First-principles data

We ran hybrid DFT (HSE06) on trigonal Mg$_2$Zn$_2$Se$_3$Te [P3m1] and found that its calculated smallest direct gap is 1.689 eV.

When HfGe2 [Cmcm] is calculated with SevenNet-0 (machine-learned potential), the formation energy is -0.50 eV/atom.

We ran HSE06+D3(BJ) on ScHSSe [Cmc21] (+3% biaxial strain in the (010) plane) and found that its onset of strong absorption (10 per μm) is 3.132 eV, its reflectance at 589 nm is 18.05 %, its refractive index at 589 nm is 2.478, its extinction coefficient at 589 nm is 0.000, its refractive index at 193 nm is 1.690 and its extinction coefficient at 193 nm is 1.410.

When phi-AgIn$_2$ (+1.5% axial strain in the [110] direction) is calculated with HSEsol (remark: doubtful: the k-mesh, or the interpolation on it, may be too coarse), the energy relative to the unstrained cell is -0.125 meV/atom and the uniaxial stress, positive in tension is -0.057 GPa.

When rhombohedral Fr$_2$Pt$_2$Br$_3$Cl$_3$ [R$\bar{3}$m] is calculated with DFT (r2SCAN) (remark: doubtful: a missing or small moment may come from starting with too little spin, or none), the density of states within about 0.2 eV of the Fermi level is 0.231 states/eV per atom.

When hexagonal URhIn [P$\bar{6}$2m] (+1.5% biaxial strain parallel to (0001)) is calculated with DFT (PBEsol), the lattice constant a is 7.227 Å, the lattice constant c is 4.019 Å, the density is 12.49 g/cm³, the mean distance to the nearest neighbour is 2.800 Å, the shortest distance from U to its first shell of neighbours is 2.959 Å and the longest distance from U to its first shell of neighbours is 3.304 Å.

We ran vdW-DF2 on trigonal CoTeBr [P3m1] and found that its shear modulus (Hill average) is 12.52 GPa, its Young's modulus (Hill average) is 32.48 GPa, its elastic constant C11 is 86.85 GPa, its elastic constant C12 is 26.42 GPa and its elastic constant C13 is 10.76 GPa.

We ran DFT (PBEsol) on trigonal W$_3$NbAl$_2$N$_2$ [P3m1] (remark: doubtful: two programs disagree under PBEsol) and found that its extinction coefficient at 589 nm is 2.565.

We ran DFT (PBEsol) on tetragonal cadmium germanium arsenide [P$\bar{4}$m2] and found that its volume is 25.2 Å³/atom.

When tetragonal Cs$_2$MgSnS$_4$ [I$\bar{4}$2m] is calculated with DFT (PBEsol), the formation energy is -1.05 eV/atom.

When GeI3 [R-3] is calculated with DD-RSH-CAM, the calculated smallest direct gap is 3.878 eV.

When Sc4YN5 [I4/m] is calculated with DFT (r2SCAN), the volume is 12.1 Å³/atom.

When Au6InSb [Pmm2] (+3% uniaxial strain along [100]) is calculated with DFT (r2SCAN), the volume is 19.1 Å³/atom.

When cubic NbCo$_2$Pt [Fm$\bar{3}$m] is calculated with DFT (LDA), the magnetic moment is 0.03 μB/atom.

When ZrTaGaC [P3m1] is calculated with MACE-MPA-0 (machine-learned potential), the volume is 15.6 Å³/atom.

We ran DFT (PBEsol) on Ni3Pt [P63/mmc] (on the lattice of Ni3Fe) and found that its magnetic moment is 0.56 μB/atom. Experimentally, unstrained Ni0.75Pt0.25 (alloy) has a saturation moment per atom of 0.44 μB.